DFT results

| crystal | space group | theory | result |
|---|---|---|---|
| Sn5Pt3Ba2 | Ibam, No. 72 | r2SCAN | D(EF) with spin-orbit interaction 0.36 per eV per atom |
| RaLiPo2 | P4/nmm, No. 129 | r²SCAN+rVV10 | D(EF) with spin-orbit interaction 0.10 per eV per atom |
| ZnCu3Pt | C2/m, No. 12 | r2SCAN | D(EF) with spin-orbit interaction 0.32 per eV per atom; cohesive energy with SOC 3.85 eV per atom |
| PtMg2Sc | F-43m, No. 216 | r2SCAN | D(EF) with spin-orbit interaction 0.66 per eV per atom; cohesive energy with SOC 3.78 eV per atom |
| Bi3Ca9N2 | P-3m1, No. 164 | r²SCAN+rVV10 | D(EF) with spin-orbit interaction 0.23 per eV per atom |
| Al3Au3Sr | Pmmn, No. 59 | r2SCAN | D(EF) with spin-orbit interaction 0.30 per eV per atom |
| Pt2RhB | Pmmn, No. 59 | r2SCAN | D(EF) with spin-orbit interaction 0.63 per eV per atom; cohesive energy with SOC 5.63 eV per atom |
| CuInPoSe | I212121 | r²SCAN+rVV10 | D(EF) with spin-orbit interaction 0.00 per eV per atom |
| Au4Cs6H | P4/mnc, No. 128 | r2SCAN | D(EF) with spin-orbit interaction 0.53 per eV per atom |
| Ir3TaZr2 | Immm, No. 71 | r2SCAN | D(EF) with spin-orbit interaction 0.32 per eV per atom; cohesive energy with SOC 7.19 eV per atom |
| Au2Ca2SbAs | P3m1, No. 156 | r2SCAN | D(EF) with spin-orbit interaction 0.05 per eV per atom |
| AlPtPr | Pnma, No. 62 | r2SCAN | D(EF) with spin-orbit interaction 0.59 per eV per atom |
| Ni2Ta3Si | Fd-3m, No. 227 | r2SCAN | D(EF) with spin-orbit interaction 0.68 per eV per atom; cohesive energy with SOC 6.48 eV per atom |
| Mg4PdAu3 | R-3m | r2SCAN | D(EF) with spin-orbit interaction 0.24 per eV per atom |
| ZnAu12Ag3 | P4/mmm, No. 123 | r2SCAN | D(EF) with spin-orbit interaction 0.28 per eV per atom |
| Ba6AsTe2Cl3 | C2/m, No. 12 | r²SCAN+rVV10 | D(EF) with spin-orbit interaction 0.36 per eV per atom |